r2SCAN gives alpha-Zn2P2O7 [C2/c] an elastic constant (C46) of -6.9 GPa. r2SCAN gives CrSc3S6 [R-3, No. 148] a bulk modulus of 70 GPa.